WMg3N4 [Pmn21] by r2SCAN with the gap of HSE06, with independent particles → highest principal refractive index at 532 nm 2.29
ZnGa2GeN4 [I-42m] by r2SCAN with the gap of HSE06, with independent particles → highest principal refractive index at 532 nm 2.35
spinel ZnIn2O4 [Fd-3m] by r2SCAN with the gap of HSE06, with independent particles → highest principal refractive index at 532 nm 2.04
N-melilite (Y2Si3O3N4) by r2SCAN with the gap of HSE06, with independent particles → highest principal refractive index at 532 nm 2.04
Zn3SeS2 [P3m1] by r2SCAN with the gap of HSE06, with independent particles → highest principal refractive index at 532 nm 2.51
MgGa2GeN4 [I-42m] by r2SCAN with the gap of HSE06, with independent particles → highest principal refractive index at 532 nm 2.27
LiSi2N3 [Cmc21] by r2SCAN with the gap of HSE06, with independent particles → highest principal refractive index at 532 nm 2.00
WCa2SrN4 [Pbca] by r2SCAN with the gap of HSE06, with independent particles → highest principal refractive index at 532 nm 2.39